| Crystal | Space group | Functional | Volume [Å³ per atom] |
|---|---|---|---|
| Er3Pd4Al4 | Immm | DFT-r2SCAN | 18.6 |